{"formula": "WTaS2Se2", "sg": "P3m1, no. 156", "case": "neutral S vacancy defect (next to 3 W), cell size N_atoms = 24", "xc": "PBE+D3(BJ)", "average outward displacement of the defect's nearest neighbors [angstrom]": -0.037, "largest displacement magnitude among host-lattice atoms [angstrom]": 0.042}
{"formula": "Ga3Al2Sb5", "sg": "Cm", "case": "neutral Sb vacancy (site 3 of 5), 30-atom cell", "xc": "DFT (PBE)", "average outward displacement of the defect's nearest neighbors [angstrom]": -0.133, "largest displacement magnitude among host-lattice atoms [angstrom]": 0.692}
{"formula": "AlGaIn2Sb4", "sg": "Pm, no. 6", "case": "neutral Sb vacancy defect (next to 1 Ga and 3 In), cell size N_atoms = 32", "xc": "DFT (PBE)", "average outward displacement of the defect's nearest neighbors [angstrom]": -0.285, "largest displacement magnitude among host-lattice atoms [angstrom]": 0.926}
{"formula": "GaInPt", "sg": "F-43m, no. 216", "case": "neutral Pt-on-Ga antisite defect, cell size N_atoms = 24", "xc": "DFT (PBEsol)", "average outward displacement of the defect's nearest neighbors [angstrom]": 0.056, "largest displacement magnitude among host-lattice atoms [angstrom]": 0.056}